Calculated properties

GaLiO₂ (I4̄2d) was studied in AFQMC, where its cohesive energy equals 4.769 eV/atom.
MoNZr (P4/nmm) (+1% uniaxial strain along [110]) was studied in SCAN, where its theoretical band gap equals 0.00 eV.
Within r²SCAN, AsBi₂SbTi₄ (P2/m) is found to have a density of 7.792 g/cm³, a mean distance to the nearest neighbour of 2.644 Å, a lattice constant a of 6.826 Å, a lattice constant b of 3.862 Å, a lattice constant c of 6.901 Å and a β of the conventional cell of 109.2 °.
Within HSE06, C15 TaV2 (Fd-3m) (-3% uniaxial strain along [110], other dimensions held) is found to have a lowest optical phonon at the zone centre (negative if imaginary) of 123.8 cm⁻¹.